CuBF6 in No. 12 by r2SCAN+rVV10 → average volume per atom 11 Å³/atom
Cu7HgTeI7 in R3m by DFT-r2SCAN → formation energy from the elements -0.2 eV per atom
Cs7SiAs7S15 in No. 1 by r2SCAN+rVV10 → G 6 GPa, Young's modulus 15 GPa
CuZrSi in No. 62, (111) face by DFT-r2SCAN → work function Φ 3.4 eV
Ir2Si2O7 in C2/m by DFT-HSE06 → calculated Eg^dir 3.09 eV, calculated Eg^SOC 2.97 eV
InSbO3 in No. 148 by rev-vdW-DF2 → density 5.56 g/cc, energy above the convex hull of competing phases 60 meV per atom
ordered MoSe0.5S1.5 in No. 156, (10-15) face by r2SCAN+rVV10 (remark: may be polar) → γ_surf 1.2 J m-2
NaCo2S2 in Pnma by DFT-r2SCAN → formation energy from the elements -0.6 eV per atom
Al2BaC2 in No. 38 by DFT-HSE06 → calculated Eg^dir 1.27 eV, calculated Eg^SOC 1.27 eV
NbSc4Sr2Ba3O13 in No. 10 by DFT-r2SCAN → calculated energy gap 0.0 eV
Sr4GeSi3O8(OH)8 in P1 by DFT-HSE06 → calculated energy gap 6.5 eV
Ca3SiF10 in C2/m by DFT-r2SCAN → density 2.70 g/cc, E_coh per atom 5.25 eV per atom
Al3SbTe3 in No. 25 by r2SCAN+D4 → bulk elastic modulus 35 GPa
Cu3AsTe4 in No. 31 by DFT-r2SCAN → G 22 GPa, Young's modulus 58 GPa
Sn5PbPt3 in No. 44, interstitial hydrogen (H(i)) by DFT-r2SCAN → binding energy of a single interstitial H atom -0.79 eV, effective volume of one added hydrogen atom 9.3 Å3, change in total magnetization of the cell upon insertion of one H atom 0.00 μB
Mg23GeN16 in P1, (100) surface by DFT-r2SCAN → γ_surf 1.3 J m-2